DFT results

Ba2LaAuO6 (Fm-3m, cubic)
functional: r²SCAN
field gradient Vzz (Ba): 0.00 ×10²¹ V/m²
field gradient Vzz (La): 0.00 ×10²¹ V/m²
field gradient Vzz (Au): 0.00 ×10²¹ V/m²
field gradient Vzz (O): 13.7 ×10²¹ V/m²
field gradient's asymmetry (O): 0.00
quadrupole coupling size (O): 8.50 MHz

Sc2ZrIr3 (Cmmm, orthorhombic)
functional: r²SCAN
field gradient Vzz (Sc): -0.92 ×10²¹ V/m²
field gradient's asymmetry (Sc): 0.28
quadrupole coupling size (Sc): 4.87 MHz
highest NQR line (Sc): 1.04 MHz
field gradient Vzz (Zr): -3.32 ×10²¹ V/m²
field gradient's asymmetry (Zr): 0.36

SrAg2 (Imma)
functional: r²SCAN
field gradient Vzz (Sr): -0.72 ×10²¹ V/m²
field gradient's asymmetry (Sr): 0.00
quadrupole coupling size (Sr): 5.33 MHz
highest NQR line (Sr): 0.889 MHz
field gradient Vzz (Ag): 5.45 ×10²¹ V/m²
field gradient's asymmetry (Ag): 0.34

LaPdCu (C2/m)
functional: r²SCAN
field gradient Vzz (La): 4.25 ×10²¹ V/m²
field gradient's asymmetry (La): 0.38
quadrupole coupling size (La): 21.2 MHz
highest NQR line (La): 4.47 MHz
field gradient Vzz (Pd): 7.85 ×10²¹ V/m²
field gradient's asymmetry (Pd): 0.25

Ti2Ta4Ga3C3 (C2/c, monoclinic)
functional: r²SCAN
field gradient Vzz (Ti): 1.09 ×10²¹ V/m²
field gradient's asymmetry (Ti): 0.39
quadrupole coupling size (Ti): 6.51 MHz
highest NQR line (Ti): 1.37 MHz

Y2Rh5Zn2Ga (P4/mbm, tetragonal)
functional: r²SCAN
field gradient Vzz (Ga): -1.01 ×10²¹ V/m²
field gradient's asymmetry (Ga): 0.00
quadrupole coupling size (Ga): 4.17 MHz
highest NQR line (Ga): 2.09 MHz

Sr2Ca2SbAsO (I4mm)
functional: r2SCAN+rVV10
field gradient Vzz (Ca): -4.98 ×10²¹ V/m²
field gradient's asymmetry (Ca): 0.04
quadrupole coupling size (Ca): 4.91 MHz
highest NQR line (Ca): 1.05 MHz
field gradient Vzz (Sb): 0.66 ×10²¹ V/m²
field gradient's asymmetry (Sb): 0.00

NiSeO4 (C2/c, monoclinic)
functional: r2SCAN+U
field gradient Vzz (Ni): 18.5 ×10²¹ V/m²
field gradient's asymmetry (Ni): 0.06
quadrupole coupling size (Ni): 72.6 MHz
highest NQR line (Ni): 36.3 MHz
field gradient Vzz (Se): -1.57 ×10²¹ V/m²
field gradient's asymmetry (Se): 0.67